DFT results

1. RbBe2Cl5 (P31m): GGA-PBE mean atomic volume 26 Å³/atom
2. Mn2BaLiAs3 (#25): r²SCAN mean atomic volume 23 Å³/atom
3. Pt2CuAl (Fm-3m): r²SCAN mean atomic volume 14 Å³/atom
4. AlPd2Lu (#62): r²SCAN mean atomic volume 18 Å³/atom